Calculated properties

When the etch step (*O)2(*S)SiF + HCl(g) → (*O)2SiClF + *SH (HCl breaking the Si-S back bond; S in place of one of the site's O neighbours) on (101)-oriented α-cristobalite SiO2 with 4.9 single surface silanol groups per square nanometer (1.63 nm² surface cell) is calculated with transition-state theory on HSE06-D3(BJ)//r2SCAN+rVV10 with a CCSD(T) cluster correction (remark: r2SCAN+rVV10 missed its lab check on barriers), the base-10 logarithm of the reaction rate in s⁻¹ per unoccupied site, starting from the gaseous reactant at 1 Torr and 25 °C is -18.4, the base-10 logarithm of the reaction rate in s⁻¹ per unoccupied site, starting from the gaseous reactant at 1 Torr and 250 °C is -9.3, the base-10 logarithm of the reaction rate in s⁻¹ per unoccupied site, starting from the gaseous reactant at 1 Torr and 600 °C is -4.4, the log10 k (k in s⁻¹, reaction from the adsorbed state, 25 °C) is -13.5, the log10 k (k in s⁻¹, reaction from the adsorbed state, 250 °C) is -2.7 and the log10 k (k in s⁻¹, reaction from the adsorbed state, 600 °C) is 3.1.
When the reaction GeH3SiH3(g) → GeH3* + SiH3* (dissociative adsorption; the two halves go to opposite ends of two neighbouring dimers) at whichever two nearby dimer atoms give the lowest path (bare Si and bare Si) on clean Si(001)-(2×1) surface (2.36 nm² surface cell) is calculated with transition-state theory on r2SCAN+rVV10 (remark: this method missed its lab check on barriers; other bonds change too), the log₁₀ of the rate of crossing the barrier from the gas, per free site, in s⁻¹, at p = 1 Torr and T = 400 °C is 3.2, the log₁₀ of the rate of crossing the barrier from the gas, per free site, in s⁻¹, at p = 1 Torr and T = 600 °C is 2.9, the log₁₀ of the rate of crossing the barrier from the gas, per free site, in s⁻¹, at p = 1 Torr and T = 800 °C is 2.8, the log₁₀ of the rate of crossing the barrier from the gas, per free site, in s⁻¹, at p = 1 Torr and T = 1000 °C is 2.7, the log10 of the surface reaction rate constant in s⁻¹, starting from the adsorbed state, at 400 °C is 9.5 and the log10 of the surface reaction rate constant in s⁻¹, starting from the adsorbed state, at 600 °C is 10.2.